Calculated properties

Calculations on the reaction H(g) + CH3* → CH4(g) (abstraction by a radical) at a surface C atom on otherwise H-covered diamond(111) (a neighbouring C bears H, 0.88 nm² cell) with ωB97M-V//r2SCAN+rVV10 (remark: r2SCAN+rVV10 missed its lab check on barriers) yield a surface reaction barrier from the adsorbed reactant, E$_{act}$ of 1.36 eV, a saddle-point energy relative to the separated reactants of 1.38 eV and a reverse barrier height with respect to the products in their adsorbed state of 2.48 eV.

With rev-vdW-DF2//r2SCAN+rVV10, we obtain for the reaction Cl* + H* → HCl (ligand's removal by adsorbed hydrogen; following HCl → Cl* + H*) on clean cobalt (0001) surface (0.84 nm² cell) (remark: not checked against measurements) a barrier height of 1.77 eV, a reverse barrier height with respect to the products in their adsorbed state of 0.00 eV and an overall kinetic barrier for reaction and desorption (largest cumulative climb between any state and a later one) of 1.98 eV.

With HSE06-D3(BJ)//r2SCAN+rVV10 with a CCSD(T) cluster correction, we obtain for the etch step (*N)2Si(OH)2 + H2O(g) + H2O(g) → (*N)Si(OH)3 + *NH + H2O(g) (H2O breaking the Si-N back bond, with a second H2O as the proton's relay; once the site has reacted with 1 H2O) on β-Si$_3$N$_4$(10$\bar{1}$0) with surface group densities of 4.5 nm⁻² for NH$_2$ and 4.5 nm⁻² for NH (1.32 nm² cell) (remark: r2SCAN+rVV10 missed its lab check on barriers) an E(TS) − E(adsorbed reactants) of 2.85 eV, a relative TS energy (separated reactants = 0) of 1.54 eV and an energy barrier for the back reaction from the adsorbed product complex of 2.19 eV.

With HSE06-D3(BJ)//r2SCAN+rVV10, we obtain for the reaction O-H* + ZrBr4 → O-ZrBr3* + HBr (first ligand exchange) on hydroxylated m-ZrO$_2$($\bar{1}$11), OH_br density = 4.5 nm⁻² (br = bridging) (1.33 nm² cell) (remark: r2SCAN+rVV10 missed its lab check on barriers) an E$_a$, largest rise from a local minimum to a saddle point of 0.80 eV, a saddle-point energy relative to the separated reactants of -2.88 eV, a reverse barrier from an intermediate of 1.05 eV and an overall kinetic barrier for reaction and desorption (largest cumulative climb between any state and a later one) of 1.51 eV.

Calculations on the reaction O-H* + SiCl4 + NMe3 → O-SiCl3* + NMe3·HCl (first ligand exchange) on OH-terminated α-cristobalite SiO$_2$(101) with 4.9 OH nm⁻² as single silanols (1.63 nm² cell) with HSE06-D3(BJ)//r2SCAN+rVV10 with a ωB97M-V cluster correction (remark: r2SCAN+rVV10 missed its lab check on barriers; a lower path may exist) yield an E(TS) − E(adsorbed reactants) of 0.76 eV, a relative energy of the TS (separated reactants = 0) of -0.64 eV, a back-reaction barrier from the surface-bound products of 2.07 eV and an overall kinetic barrier (largest E$_{later}$ − E$_{earlier}$ over all pairs of states, counting desorption) of 1.53 eV.

Calculations on the reaction GeH4(g) → GeH3* + H* (dissociative adsorption; GeH3 goes to the N atom and H to the Al atom) at two bonded surface atoms (bare Al and bare N) on bare AlN (11$\bar{2}$0) surface (1.07 nm² cell) with HSE06-D3(BJ)//r2SCAN+rVV10 (remark: r2SCAN+rVV10 missed its lab check on barriers) yield an E(TS) − E(adsorbed reactants) of 0.62 eV, a relative energy of the TS (separated reactants = 0) of -0.13 eV and an energy barrier in the reverse direction of 1.23 eV.

With r2SCAN+rVV10, we obtain for the etch step *RuO3 + *Cl → RuO3Cl(g) (the Ru is an adatom, and takes Cl from the terrace) on Ru(10$\bar{1}$0) at a terrace loading of 1.1 Cl/nm² (0.92 nm² cell) (remark: not checked against measurements; r2SCAN+rVV10's magnetism here may be an artefact; the saddle may be that of another motion) an activation energy barrier of 0.53 eV.

Calculations on the reaction In (adatom) + As (top layer) → In (top layer) + As (adatom) (an adatom's exchange into the top layer) on clean Si(001)-(2×1) with a top layer of As (2.36 nm² cell) with r2SCAN+rVV10 (remark: not checked against measurements; a higher saddle may lie on the way) yield a barrier height of 1.49 eV and a reverse barrier height E$_b$,rev of 0.72 eV.